Computed values

Within GGA-PBEsol, Hf4AlN3 (No. 194) is found to have a ρ of 12.13 g cm⁻³, an energy relative to competing phases of -2 meV atom⁻¹ and a total density of states (TDOS) at E_F of 0.23 per eV per atom.
Cd2Pb2SbP3 (C2) was studied in r2SCAN+rVV10, where its ρ equals 6.16 g cm⁻³, its energy relative to competing phases equals 180 meV atom⁻¹, its atomisation energy per atom equals 2.73 eV per atom and its total density of states (TDOS) at E_F equals 0.00 per eV per atom.
MnCa2F6 (No. 136) was studied in r2SCAN+U, where its ρ equals 3.08 g cm⁻³ and its energy relative to competing phases equals 60 meV atom⁻¹.
Within optB86b-vdW, TaZr2Te6 (No. 12) is found to have a ρ of 7.28 g cm⁻³, an energy relative to competing phases of 26 meV atom⁻¹ and a total density of states (TDOS) at E_F of 0.45 per eV per atom.
Within r²SCAN, Y15PdAu16 (Fm-3m) is found to have a ρ of 10.51 g cm⁻³, an energy relative to competing phases of 63 meV atom⁻¹, an atomisation energy per atom of 4.66 eV per atom and a total density of states (TDOS) at E_F of 0.67 per eV per atom.
face-centered cubic Tb (non-spin-polarized) was studied in r²SCAN, where its ρ equals 8.27 g cm⁻³ and its total density of states (TDOS) at E_F equals 1.256 per eV per atom. Measurements on Tb (hcp, P63/mmc) find a density of 8.23 g/cm³ (297 K).
Within r2SCAN+rVV10, Sn2Ca6O (No. 225) is found to have a ρ of 3.50 g cm⁻³, an energy relative to competing phases of 27 meV atom⁻¹ and an atomisation energy per atom of 3.82 eV per atom.
Within LDA, InZn2AgS4 (No. 121) is found to have a ρ of 4.83 g cm⁻³ and an energy relative to competing phases of 15 meV atom⁻¹.
Within r²SCAN, Hf3PbC2 (P63/mmc) is found to have a ρ of 13.20 g cm⁻³, an energy relative to competing phases of -17 meV atom⁻¹, an atomisation energy per atom of 7.06 eV per atom and a total density of states (TDOS) at E_F of 0.25 per eV per atom.
Within r²SCAN, Pb24O48H (No. 6) (non-spin-polarized) is found to have a ρ of 9.34 g cm⁻³, an atomisation energy per atom of 3.81 eV per atom and a total density of states (TDOS) at E_F of 0.022 per eV per atom.
Pt4Ac4La (No. 12) was studied in r²SCAN, where its ρ equals 10.33 g cm⁻³, its energy relative to competing phases equals 11 meV atom⁻¹, its atomisation energy per atom equals 5.69 eV per atom and its total density of states (TDOS) at E_F equals 0.61 per eV per atom.
eta2-CuAl (C2/m) was studied in GGA-PBEsol, where its ρ equals 5.52 g cm⁻³, its energy relative to competing phases equals -16 meV atom⁻¹ and its total density of states (TDOS) at E_F equals 0.20 per eV per atom. Experiment gives it a density of 5.31 g/cm³ (η).